Q: What does PBEsol on HSE06 geometries give for nickel at the indium position in bixbyite indium sesquioxide (charge 0, spin 1/2, on the In site with 6 O at a mean 2.18 Å, about Ci symmetry, nucleus: In with 6 O at 2.14 to 2.27 Å, 3.3 Å from the atom with the most spin, mean of 2 alike)?
A: The NQCC of ¹¹⁵In is 157 MHz and the spin density integrated over the atom's Voronoi cell is 0.000 electrons.